At the r²SCAN level, Mn2PtSb6 (P-31m) shows a principal component of the electric field gradient at the platinum site of -2.40 ×10²¹ V/m² and a η_Q(Pt) of 0.00.
At the r²SCAN level, MgPtAl4 (Cmcm) shows a principal component of the electric field gradient at the platinum site of -7.71 ×10²¹ V/m² and a η_Q(Pt) of 0.54.